Simulation summary

Within r2SCAN+SOC, ordered RbMg₀.₅Cd₀.₅F₃ (Fm3̄m, cubic) (ε_biax = +0.75% in the (001) plane) is found to have an E_strain of 0.749 meV per atom and an average in-plane stress (tensile positive) of 1.046 GPa.